r²SCAN+rVV10 gives the etch step (*O)SiF3 + HF(g) + NH3(g) → *OH + NH3(g) + SiF4(g) (HF breaking the last Si-O back bond, with NH3 as the proton's relay; once the site has reacted with 2 HF) on α-quartz SiO2(10-10) with 7.6 vicinal silanols per nm² (cell area 1.31 nm²) a highest occupied level of the slab (before the step, relative to vacuum) of -8.33 eV, a lowest unoccupied level of the slab (before the step, relative to vacuum) of -2.16 eV, a highest occupied level of the slab (after the step, with any gaseous product gone, relative to vacuum) of -8.13 eV and a lowest unoccupied level of the slab (after the step, with any gaseous product gone, relative to vacuum) of -1.80 eV.
r²SCAN+rVV10 gives the reaction Br* + H* → HBr(g) (recombinative desorption) at two neighbouring top atoms (Si-Br and Si-H) on otherwise passivated Si(111):H surface (cell area 1.15 nm²) (remark: its k-points omit Γ, so the gap may be too wide) a highest occupied level of the slab (before the step, relative to vacuum) of -5.20 eV, a lowest unoccupied level of the slab (before the step, relative to vacuum) of -3.94 eV, a highest occupied level of the slab (after the step, with any gaseous product gone, relative to vacuum) of -5.04 eV and a lowest unoccupied level of the slab (after the step, with any gaseous product gone, relative to vacuum) of -3.99 eV.
r²SCAN+rVV10 gives the etch step ClF3(g) → ClF2 (on a further N) + F (on the site's own Si), with none of the surface's bonds parted (the first reaction of ClF3 near the Si-N back bond of (*N)SiF3; once the site has reacted with 2 HF) on amorphous Si3N4 with 4.3 F and 4.3 NH per nm² (at a site with one Si that starts bonded to F at 1.57, F at 1.58, F at 1.58 and N at 1.67 Å, 1.16 nm² cell) (remark: one patch of a glass that a learned potential made; one site of one small amorphous model; the surface is metastable, as it has a lower form) a highest occupied level of the slab (before the step, relative to vacuum) of -6.19 eV, a lowest unoccupied level of the slab (before the step, relative to vacuum) of -1.97 eV, a change in the cell's outward dipole (at the transition state, from the surface before the step) of -0.55 e Å and a Hirshfeld charge of the reacting Si atom (at the transition state) of 0.55 e.